Simulation summary

a regular O atom (as a self-trapping site) near the interface of amorphous HfO2 on amorphous InGaZn4O7, 2.3 Å into the amorphous InGaZn4O7 from interface 1, at a site bonded to 1 Ga + 1 In + 1 Zn | HISS (remark: one site in one model; shallow levels aren't counted) | equilibrium charge state over the entire bandgap of amorphous InGaZn4O7: 0.00 e